Computed values

crystal	symmetry	system	theory	net spin moment of the cell [μB]	largest spin moment on one atom [μB]
Ge3N4	I-43d	neutral Ge vacancy, 28-atom cell	DFT (LDA)	4	0.447